gas-phase reaction Re(CO)4 → Re(CO)3 + CO
functional: PBE0-D3(BJ)
Re-C distance to the leaving ligand in the reactant: 1.987 Å
total Wiberg-Mayer bond order to the leaving ligand: 0.90
relaxed force constant of the bond that breaks: 260 N/m
Bader charge on the leaving ligand in the reactant: -0.26 e
electronic dissociation energy to unrelaxed fragments: 251 kJ/mol